At the GGA-PBE level, Ba₃Gd₄O₉ (R3, No. 146) shows a largest atom-resolved magnetic moment of 6.77 μ_B, a net magnetization of 0.00 T and an energy of the lowest non-ferromagnetic order relative to the ferromagnetic state of -4 meV per magnetic atom.
At the r²SCAN level, Cu₃MnO₅ (C222₁, No. 20) shows a mass density of 6.27 g cm⁻³, an E_hull (compound itself excluded from the hull) of 196 meV/atom, an E_coh per atom of 4.21 eV per atom and a density of states at the Fermi level of 0.21 per eV per atom.
According to GGA-PBE, NiB3P5 (Pmma) has a computed band gap E_g of 0.00 eV.
At the GGA-PBE level, Ba₃VO₅ (I4/mcm, No. 140) shows an enthalpy of formation of -2.67 eV per atom.